Crystal; Space group; Theory; ρ_calc [g/cm³]; Nearest-neighbor distance averaged over all atoms [Å]; Mean interatomic distance between tellurium and its 5 nearest neighbouring atoms [Å]; Mean interatomic distance between selenium and its 5 nearest neighbouring atoms [Å]
Sc2Bi2TeSe; P4mm; r2SCAN meta-GGA; 7.506; 2.895; 3.044; 3.043